Computed values

Crystal	System	Theory	Remark	Result
Hf0.5Zr0.5O2 (polar orthorhombic Pca2₁) doped with Sm on 6.25% of the cation sublattice and charge-balanced by vacancies on 1.56% of O sites	stress-free, one quasi-random Hf15Zr15Sm2O63 cell, lowest unconstrained path found for polarization reversal in 32 formula units	DFT (LDA)	not checked against measurements	energy barrier to polarisation reversal, ΔEb 35.4 meV per formula unit
Gd,Ge-codoped polar orthorhombic (Pca2_1) Hf0.5Zr0.5O2 with Gd on 6.25% and Ge on 3.12% of the cation sites and compensating vacancies on 1.56% of the O sites	stress-free, one quasi-random Zr15Hf14Gd2GeO63 cell, uniform polarization reversal through the tetragonal structure	DFT-PBEsol	not checked against measurements	energy barrier to polarisation reversal, ΔEb 37.5 meV per formula unit; ΔE(reversed − initial), same dopant site occupancy 20.7 meV per formula unit; ½ΔP on switching, c-axis component 46.2 μC cm⁻²
Al,Gd-codoped polar orthorhombic (Pca2_1) ZrO2 with Al on 3.12% and Gd on 3.12% of the cation sites and compensating vacancies on 1.56% of the O sites	stress-free, one quasi-random Zr30AlGdO63 cell, lowest unconstrained path found for polarization reversal in 32 formula units	r²SCAN+rVV10	not checked against measurements	energy barrier to polarisation reversal, ΔEb 13.5 meV per formula unit
polar orthorhombic (Pca21) HfO2 with Sc on 6.25% of the cation sites, compensating vacancies on 1.56% of the O sites and uncompensated vacancies on 1.56% of the O sites	stress-free, one quasi-random Hf30Sc2O62 cell, uniform polarization reversal through the tetragonal structure	r²SCAN+rVV10	not checked against measurements	energy barrier to polarisation reversal, ΔEb 71.1 meV per formula unit; ΔE(reversed − initial), same dopant site occupancy 14.9 meV per formula unit; ½ΔP on switching, c-axis component 50.4 μC cm⁻²
wurtzite-structure GaN with 8.33% of its cation sites occupied by Gd	(0001) film at -1% biaxial strain, one quasi-random Ga44Gd4N48 cell, lowest unconstrained path found for polarization reversal in 48 formula units	r²SCAN+rVV10	not checked against measurements	energy barrier to polarisation reversal, ΔEb 102.4 meV per formula unit
polar orthorhombic HfO2 (space group Pca2_1) with 12.5% of the cations replaced by In and 12.5% by Nb	stress-free, one quasi-random Hf24In4Nb4O64 cell, uniform polarization reversal through the tetragonal structure	HSE06 on r²SCAN+rVV10 geometries	not checked against measurements; the tetragonal structure is no minimum here, so the path may pass by others	energy barrier to polarisation reversal, ΔEb 57.9 meV per formula unit
wurtzite-structure GaN with 25% of its cation sites occupied by Er	stress-free, one quasi-random Ga36Er12N48 cell, uniform polarization reversal through the layered hexagonal structure	DFT-r2SCAN	not checked against measurements	energy barrier to polarisation reversal, ΔEb 317.0 meV per formula unit; ΔE(reversed − initial), same dopant site occupancy 8.4 meV per formula unit; ½ΔP on switching, c-axis component 114.6 μC cm⁻²
wurtzite GaN with Zn on 4.17% of the cation sites and O on 4.17% of the anion sites	stress-free, one quasi-random Ga46Zn2N46O2 cell, uniform polarization reversal through the layered hexagonal structure	DFT-r2SCAN	not checked against measurements	energy barrier to polarisation reversal, ΔEb 468.1 meV per formula unit; ΔE(reversed − initial), same dopant site occupancy -0.1 meV per formula unit
polar orthorhombic ZrO2 containing Ce on 6.25% of the cation sites in a planar arrangement, adjacent cation planes normal to the b axis being filled in turn	stress-free, Zr30Ce2O64 cell, lowest unconstrained path found for polarization reversal in 32 formula units	DFT-r2SCAN	not checked against measurements; its saddle is one of uniform reversal	energy barrier to polarisation reversal, ΔEb 31.4 meV per formula unit
wurtzite-structure GaN with 41.7% of its cation sites occupied by Sc	(0001) film at +1% biaxial strain, one quasi-random Ga28Sc20N48 cell, uniform polarization reversal through the layered hexagonal structure	DFT (LDA)	not checked against measurements	energy barrier to polarisation reversal, ΔEb 186.8 meV per formula unit; ΔE(reversed − initial), same dopant site occupancy -1.6 meV per formula unit
wurtzite GaN with La on 16.7% of the cation sites	(0001) film at -2% biaxial strain, one quasi-random Ga40La8N48 cell, uniform polarization reversal through the layered hexagonal structure	r²SCAN+rVV10	not checked against measurements	energy barrier to polarisation reversal, ΔEb 472.4 meV per formula unit; ΔE(reversed − initial), same dopant site occupancy 11.7 meV per formula unit; ½ΔP on switching, c-axis component 129.0 μC cm⁻²
germanium-doped wurtzite AlN (12.5% of the cation sites) with 4.17% compensating cation vacancies	stress-free, one quasi-random Al40Ge6N48 cell, uniform polarization reversal through the layered hexagonal structure	DFT-PBEsol	not checked against measurements	energy barrier to polarisation reversal, ΔEb 193.1 meV per formula unit; ΔE(reversed − initial), same dopant site occupancy 9.0 meV per formula unit; ½ΔP on switching, c-axis component 133.8 μC cm⁻²